{"formula": "wurtzite ZnO", "sg": "P63mc", "case": "Cu on Zn's site next to a vacancy of Zn, charge +1, spin 2, about C1 symmetry", "xc": "PBEsol on HSE06 geometries", "remark": "the ground state is unsure; sensitive to the k-mesh", "net spin on all the Cu atoms [electrons]": 0.81, "net spin on all the O atoms [electrons]": 2.81, "net spin on all the Zn atoms [electrons]": 0.38}